{"compound": "Au3MgMnSn", "space_group": "R3m", "method": "N12", "remark": "not the ground state; doubtful: the cell and its end members may not have kept one structure", "ΔE_mix vs. F-43m MgMn4Sn and F-43m MgAu4Sn [meV atom⁻¹]": 62.77}
{"compound": "Au2MgMn2Sn", "space_group": "Imm2", "method": "AM05", "remark": "not the ground state; doubtful: it includes the strain energy of another functional's geometry", "ΔE_mix vs. F-43m MgMn4Sn and F-43m MgAu4Sn [meV atom⁻¹]": 72.27}